DFT results

Q: What does transition-state theory on ωB97M-V//r2SCAN+rVV10 give for the reaction Mo(PhEt)(PhEt·H)* + H2 → MoH(PhEt)(PhEt·H)* + H* (with that H on an atom that held the fragment) on amorphous SiO2 with 4.1 OH per nm², carrying the product of O-H* + Mo(PhEt)2 → O-Mo(PhEt)(PhEt·H)* (1.45 nm² cell, gas at 10 Pa) (remark: not checked against measurements; a by-product's leaving isn't counted; a lower path may exist; a product has no bond to the surface, and might desorb; a structure isn't fully relaxed; one patch of a glass that a learned potential made; other bonds change too; the precursor's own reaction is doubtful; the product can fall back, so it assumes a further step that takes 1 s; the saddle covers only part of the step; the slab has a lower form)?
A: The log10 of the net turnover frequency in s⁻¹ at 150 °C, neglecting competing reactions is -10.9, the log10 of the net turnover frequency in s⁻¹ at 250 °C, neglecting competing reactions is -10.8, the log10 of the net turnover frequency in s⁻¹ at 350 °C, neglecting competing reactions is -10.8 and the log10 of the net turnover frequency in s⁻¹ at 450 °C, neglecting competing reactions is -10.8.